At the PBEsol on r2SCAN geometries level, substitutional Zn on the Ti site in amorphous Ti₄₂C₁₇N₄₁ (arithmetic mean over sites) (remark: not checked against measurements; a learned potential made the glass; some hops differ from the host atom's; sites were chosen for an easy hop of the host's atom) shows a solute–vacancy binding energy for an adjacent Ti vacancy (positive = attraction) of 0.19 eV.

At the PBEsol on r2SCAN geometries level, La on Ti's site in amorphous TiB2 (mean over sites) (remark: not checked against measurements; a learned potential made the glass; some hops differ from the host atom's; sites were chosen for an easy hop of the host's atom) shows a solute–vacancy binding energy for an adjacent Ti vacancy (positive = attraction) of 0.95 eV and an activation energy of the vacancy hop relative to that of Ti itself (difference in barriers minus vacancy binding) of -1.86 eV.

At the DFT (r2SCAN) level, substitutional Ru on the Ti site in amorphous TiSi (arithmetic mean over sites) (remark: not checked against measurements; a learned potential made the glass; some hops differ from the host atom's; sites were chosen for an easy hop of the host's atom) shows a solute–vacancy binding energy for an adjacent Ti vacancy (positive = attraction) of -0.34 eV and an activation energy of the vacancy hop relative to that of Ti itself (difference in barriers minus vacancy binding) of 0.24 eV.

According to DFT (r2SCAN), substitutional Hf on the Ti site in amorphous TiSi (arithmetic mean over sites) (remark: not checked against measurements; a learned potential made the glass; sites were chosen for an easy hop of the host's atom) has a solute–vacancy binding energy for an adjacent Ti vacancy (positive = attraction) of 0.14 eV, a vacancy-mediated migration barrier into an adjacent Ti vacancy of 1.05 eV and an activation energy of the vacancy hop relative to that of Ti itself (difference in barriers minus vacancy binding) of -0.04 eV.

At the DFT (r2SCAN) level, Si on Ti's site in amorphous Ti42Si8N50 (mean over sites) (remark: not checked against measurements; a learned potential made the glass; only 2 sites gave a value; sites were chosen for an easy hop of the host's atom) shows a solute–vacancy binding energy for an adjacent Ti vacancy (positive = attraction) of 0.56 eV and an activation energy of the vacancy hop relative to that of Ti itself (difference in barriers minus vacancy binding) of 0.06 eV.

At the PBEsol on r2SCAN geometries level, substitutional Zr on the Ti site in amorphous Ti₄₂Si₈N₅₀ (arithmetic mean over sites) (remark: not checked against measurements; a learned potential made the glass; sites were chosen for an easy hop of the host's atom) shows a solute–vacancy binding energy for an adjacent Ti vacancy (positive = attraction) of -0.03 eV and a vacancy-mediated migration barrier into an adjacent Ti vacancy of 0.79 eV.